Computed values

rigid-ion Morse (force field) run on Ba2SrSn3O9 (P-3m1) finished: elastic constant C44 = 89.83 GPa, Poisson's ratio (Hill) = 0.252, longitudinal wave speed c_L in a polycrystal = 6.336 km s⁻¹, transverse elastic wave velocity in the polycrystal = 3.651 km s⁻¹, θ_D from elastic constants = 502.6 K
MACE-MPA-0 (machine-learned potential) run on rhombohedral ordered ZnSn0.5Si0.5O3 (R3) finished: elastic constant C44 = 91.26 GPa
PET-OMat-S (machine-learned potential) run on tetragonal WMn (P4/mmm) finished: elastic constant C44 = 97.31 GPa, Poisson's ratio (Hill) = 0.412
MACE-MPA-0 (machine-learned potential) run on tetragonal ZrFeBC (P4mm) finished: elastic constant C44 = 14.67 GPa
SevenNet-l3i5 (machine-learned potential) run on rhombohedral LiDy4FeCd2 (R-3m) finished: elastic constant C44 = 9.61 GPa
MACE-MPA-0 (machine-learned potential) run on tetragonal HfSnSi2O8 (I-4m2) finished: elastic constant C44 = 85.29 GPa, Poisson's ratio (Hill) = 0.307, longitudinal wave speed c_L in a polycrystal = 7.338 km s⁻¹, transverse elastic wave velocity in the polycrystal = 3.873 km s⁻¹, θ_D from elastic constants = 579.8 K
PET-OMat-S (machine-learned potential) run on trigonal ordered Ba0.75Ca0.25MnO3 (P-3m1) (remark: not the ground state) finished: elastic constant C44 = 49.54 GPa
PET-OMat-S (machine-learned potential) run on tetragonal CrMoC2 (P4/mmm) finished: elastic constant C44 = 95.49 GPa
GGA-PBE run on L12 NbZn3 finished: elastic constant C44 = 90.75 GPa, Poisson's ratio (Hill) = 0.252, longitudinal wave speed c_L in a polycrystal = 5.301 km s⁻¹, transverse elastic wave velocity in the polycrystal = 3.051 km s⁻¹, θ_D from elastic constants = 407.2 K
PET-OMat-S (machine-learned potential) run on tetragonal Ti3Ta3C4N2 (P4mm) finished: elastic constant C44 = 135.1 GPa
DFT-LDA run on trigonal In3PAs2 (P3m1) (remark: doubtful) finished: elastic constant C44 = 24.95 GPa, Poisson's ratio (Hill) = 0.307, estimated Vickers hardness (empirical correlation) = 4.210 GPa, longitudinal wave speed c_L in a polycrystal = 4.289 km s⁻¹, transverse elastic wave velocity in the polycrystal = 2.264 km s⁻¹, θ_D from elastic constants = 252.0 K
PET-OMat-S (machine-learned potential) run on trigonal Mn2NiS2Se (P3m1) finished: elastic constant C44 = 41.78 GPa